Simulation summary

At the GGA-PBEsol level, P21/c HfO2 co-doped with 6.25% Ta on the cation sublattice and 3.12% N on the anion sublattice (stress-free, one quasi-random Hf30Ta2O62N2 cell) (remark: not checked against measurements) shows a shortest axis of the pseudocubic unit cell of 5.090 Å, a b_pc (a_pc ≤ b_pc ≤ c_pc) of 5.164 Å and a longest pseudocubic lattice parameter of 5.273 Å. According to DFT-LDA, monoclinic (P21/c) ZrO2 with Ce on 6.25% of the cation sites (clamped to the polar phase's (001) plane at +2% biaxial strain, in its own lowest orientation, one quasi-random Zr30Ce2O64 cell) (remark: not checked against measurements) has a shortest axis of the pseudocubic unit cell of 5.136 Å, a b_pc (a_pc ≤ b_pc ≤ c_pc) of 5.144 Å and a longest pseudocubic lattice parameter of 5.334 Å. At the HSE level, tetragonal (P42/nmc) ZrO2 with Sc on 6.25% of the cation sites, compensating vacancies on 1.56% of the O sites and uncompensated vacancies on 1.56% of the O sites (stress-free, one quasi-random Zr30Sc2O62 cell) (remark: not checked against measurements) shows a shortest axis of the pseudocubic unit cell of 5.070 Å, a b_pc (a_pc ≤ b_pc ≤ c_pc) of 5.070 Å and a longest pseudocubic lattice parameter of 5.176 Å. At the r²SCAN level, HfO2 + 3.12 at.% La + 3.12 at.% Ta (cation basis), orthorhombic Pbca, antipolar (stress-free, one quasi-random Hf30LaTaO64 cell) (remark: not checked against measurements) shows a shortest axis of the pseudocubic unit cell of 5.025 Å, a b_pc (a_pc ≤ b_pc ≤ c_pc) of 5.079 Å and a longest pseudocubic lattice parameter of 5.240 Å. At the r2SCAN+rVV10 level, tetragonal (P42/nmc) HfO2 with Yb on 12.5% of the cation sites and compensating vacancies on 3.12% of the O sites (stress-free, one quasi-random Hf28Yb4O62 cell) (remark: not checked against measurements; the tetragonal cell is distorted, and is tetragonal only on average) shows a shortest axis of the pseudocubic unit cell of 5.093 Å, a b_pc (a_pc ≤ b_pc ≤ c_pc) of 5.101 Å and a longest pseudocubic lattice parameter of 5.112 Å. At the DFT-LDA level, polar orthorhombic (Pca21) ZrO2 with Sr on 3.12% of the cation sites and compensating vacancies on 1.56% of the O sites (clamped to the polar phase's (001) plane at +3% biaxial strain, in its own lowest orientation, one quasi-random Zr31SrO63 cell) (remark: not checked against measurements) shows a shortest axis of the pseudocubic unit cell of 4.919 Å, a b_pc (a_pc ≤ b_pc ≤ c_pc) of 5.172 Å and a longest pseudocubic lattice parameter of 5.379 Å. According to DFT-LDA, monoclinic P21/c HfO2 with 18.8% cation-site La doping and 4.69% of O sites vacant for charge compensation (stress-free, one quasi-random Hf26La6O61 cell) (remark: not checked against measurements) has a shortest axis of the pseudocubic unit cell of 5.162 Å, a b_pc (a_pc ≤ b_pc ≤ c_pc) of 5.217 Å and a longest pseudocubic lattice parameter of 5.286 Å. According to HSE, (Al, P) co-doped monoclinic Hf0.5Zr0.5O2 (P21/c) with 9.38% Al and 9.38% P on the cation sites (stress-free, one quasi-random Hf13Zr13Al3P3O64 cell) (remark: not checked against measurements) has a shortest axis of the pseudocubic unit cell of 5.057 Å, a b_pc (a_pc ≤ b_pc ≤ c_pc) of 5.177 Å and a longest pseudocubic lattice parameter of 5.340 Å.